{"formula": "K2PbI4", "sg": "#74", "xc": "HSE06", "cell volume per atom [Å³ per atom]": 44}
{"formula": "Ti2VMo2", "sg": "R-3m", "case": "at 2 GPa", "xc": "r2SCAN", "relative change in volume ΔV/V_0 [%]": -1.114}